InAl₆Sb₇ (space group No. 146) | r2SCAN | V/N: 30.2 Å3/atom